| compound | case | functional | remark | result |
|---|---|---|---|---|
| sapphire (Al2O3) | C–Y complex (C_Al–Y_Al), charge -1 | DFT (r2SCAN) | - | Bader charge of Al (one atom 3.6 Å from the defect's centre) 2.50 e; Bader charge of O (one atom 3.8 Å from the defect's centre) -1.67 e; Bader charge of O (one atom 3.9 Å from the defect's centre) -1.62 e; Bader charge of O (one atom 4.3 Å from the defect's centre) -1.67 e |
| uncovered (111) face of aluminum | surface Al atom (bonded to 6 Al, and to N of the adsorbate; 0.4 Å above the adsorbate-free surface's top heavy atom; one of 3 alike) beside reacted Sn(NMe2)4 (split into C6H18N3Sn (on Al) and C2H6N (on Al)), coverage 0.91 per nm² | r2SCAN on r2SCAN+rVV10 geometries | other products may be lower | Bader charge of Al (ground state) 0.81 e; Bader charge of Al (with the core hole, counting its charge) -0.36 e; range of the initial-state Al 2p3/2 shifts over the like atoms (highest less lowest) 0.19 eV |